With r²SCAN, we obtain for cesium manganese arsenide (CsMnAs) (P4/nmm) an energy of formation of -0.66 eV per atom.

With r²SCAN, we obtain for NaSeO₃ (P2₁/m) an energy of formation of -1.21 eV per atom.

Calculations on potassium chromium selenide (KCrSe) (P4/nmm) with r2SCAN+rVV10 yield an energy of formation of -0.74 eV per atom.

With r2SCAN+rVV10, we obtain for Ga₄Hg₁₁P₄Cl₁₆ (C2/m) an energy of formation of -0.88 eV per atom.

With GGA-PBEsol, we obtain for titanium rhodium tin antimonide (Ti₂Rh₂SnSb) (I4̄2d) an energy of formation of -0.70 eV per atom.

With r²SCAN, we obtain for magnesium chromium nitride (MgCrN₂) (P6₃/mmc) an energy of formation of -0.82 eV per atom.

Calculations on Cm₂NiRu₃ (R3̄m) with r²SCAN yield an energy of formation of -0.25 eV per atom.

Calculations on lanthanum indium iodide (La₂InI₂) (P3̄m1) with r2SCAN+rVV10 yield an energy of formation of -1.19 eV per atom.

Calculations on thorium protactinium oxide (Th₂PaO₆) (P3̄m1) with r²SCAN yield an energy of formation of -4.06 eV per atom.

Calculations on KSbF₆ (P4₂/mcm) with GGA-PBE yield an energy of formation of -2.54 eV per atom.

Calculations on calcium lanthanum hydride (CaLaH₅) (R3m) with r2SCANh yield an energy of formation of -0.68 eV per atom.

Calculations on magnesium zinc phosphide (Mg₂ZnP₂) (P3m1) with r2SCAN+rVV10 yield an energy of formation of -0.63 eV per atom.

With r²SCAN, we obtain for magnesium iron arsenide (MgFe₅As₃) (P4/nmm) an energy of formation of -0.14 eV per atom.

Calculations on manganese scandium selenide (MnSc₂Se₄) (Fd3̄m) with r2SCAN+rVV10 yield an energy of formation of -1.67 eV per atom.

Calculations on Tl₅Se₂Br (I4/mcm) with r2SCAN+rVV10 yield an energy of formation of -0.57 eV per atom. As measured, Tl5Se2Br (I4/mcm) has a formation enthalpy of -0.4979 eV/atom (298 K, EMF).

With r2SCAN+U, we obtain for CoCrO₇P (P2₁) an energy of formation of -1.75 eV per atom.